{"compound": "zeta′-Au₅Sn", "method": "r2SCAN", "remark": "without LO-TO splitting", "highest-frequency Γ mode without LO–TO splitting [cm^-1]": 133}
{"compound": "tetragonal Al1 Ca3 Cd2", "space_group": "P4/mmm", "method": "PBEsol", "remark": "without LO-TO splitting", "highest-frequency Γ mode without LO–TO splitting [cm^-1]": 214}
{"compound": "triclinic Ag1 K1 Mg1 S1 Se1", "space_group": "P1̄", "method": "PET-MAD-S 1.6 (machine-learned potential)", "mean atomic volume [Å³/atom]": 27.2}
{"compound": "monoclinic Ge2 Pb1 Te3", "space_group": "Cm", "system": "(001)-plane biaxial strain: +2%, cell clamped out of plane", "method": "r2SCAN", "calculated lowest direct band-gap energy E_dir [eV]": 1.093}
{"compound": "Cu2CdSiSe4", "space_group": "Pmn21", "system": "+1% uniaxial strain along [100]", "method": "mBEEF", "calculated lowest direct band-gap energy E_dir [eV]": 0.906}
{"compound": "triclinic K4 P2 Pt1 S8", "space_group": "P1̄", "method": "B3LYP", "calculated lowest direct band-gap energy E_dir [eV]": 3.542, "arithmetic mean of the Voigt and Reuss shear moduli [GPa]": 4.42, "Young's modulus (Voigt–Reuss–Hill average) [GPa]": 11.67, "Poisson's ratio (Voigt–Reuss–Hill average)": 0.319, "speed of sound (longitudinal, polycrystalline) [km/s]": 2.566, "isotropic aggregate VS [km/s]": 1.323}
{"compound": "AuPdIn", "space_group": "C2/m", "method": "PBEsol", "bulk modulus K [GPa]": 144}
{"compound": "orthorhombic Fe1 Nb1 V1", "space_group": "Imma", "method": "rMS-RPBEl", "average DOS within approximately ±0.2 eV of the Fermi level [states/eV per atom]": 1.130}
{"compound": "orthorhombic Al2 Ge1 O4", "space_group": "Ama2", "method": "MACE-MPA-0 (machine-learned potential)", "ΔHf [eV per atom]": -2.59}
{"compound": "tetragonal As2 Ba1 Co1 Ni1", "space_group": "I4̄m2", "method": "LAK", "average DOS within approximately ±0.2 eV of the Fermi level [states/eV per atom]": 0.545, "near-EF spin polarization [%]": 22.13, "largest atomic spin magnetic moment [μ_B]": 1.580}
{"compound": "SrInSn4", "space_group": "C2/m", "method": "HISS", "calculated energy band gap [eV]": 0.00}
{"compound": "tetragonal Hf1 Ru1 Si2 V1", "space_group": "I4̄m2", "method": "r2SCAN", "remark": "doubtful", "elastic constant C44 [GPa]": 83.95, "Poisson's ratio (Voigt–Reuss–Hill average)": 0.400, "speed of sound (longitudinal, polycrystalline) [km/s]": 5.290, "isotropic aggregate VS [km/s]": 2.159, "θD from elastic constants [K]": 292.6}
{"compound": "tetragonal Ag2 Ca1 Ge2", "space_group": "I4/mmm", "method": "PBEsol", "out-of-plane (c-axis) ρλ product [10⁻¹⁶ Ω m²]": 11.43}
{"compound": "Mg3Zn2Se2Te3", "space_group": "R3m", "system": "+3% biaxial strain in the (10-10) plane, other dimensions held", "method": "PBEsol", "lowest Γ-point phonon frequency excluding acoustic modes (imaginary reported as negative) [cm^-1]": 28.55}
{"compound": "In2BiSbS2", "space_group": "Cm", "system": "-3% uniaxial strain along [010]", "method": "SevenNet-0+D3(BJ) (machine-learned potential)", "remark": "without LO-TO splitting", "highest-frequency Γ mode without LO–TO splitting [cm^-1]": 257}
{"compound": "tetragonal BaPbO3", "space_group": "I4/mcm", "method": "LDA (VWN)", "remark": "doubtful: the gap is so narrow that the bands may be crossed or inverted", "calculated energy band gap [eV]": 0.05}